SnGe2Si (Cm), ordered, space group R3m, 75% unlike pairs by revTPSS (remark: doubtful: it includes the strain energy of another functional's geometry) -> energy relative to the Cm order with 62% unlike pairs 33.09 meV/atom